Crystal, System, Theory, Remark, Relative stacking energy (reference: AbBcBbA BcCaCcB) [meV per unit cell], Perpendicular distance between facing atomic planes of neighbouring layers [Å], Electrostatic potential difference (vacuum above minus vacuum below) [mV]
bilayer of MoSiGeN4 (N-Ge-N-Mo-N-Si-N from the bottom) on MoSi2N4 in AbBcBbA AbBcBbA stacking, "atomic planes listed from the bottom, A/B/C for anions, layers strained to share one in-plane unit cell", r²SCAN+rVV10, not checked against measurements, 70.03, 3.430, 570.6